DFT results

Within rVV10, a sheet of ThTe2I2 [C2/m, no. 12] (1 layer) is found to have a calculated smallest direct gap of 1.398 eV.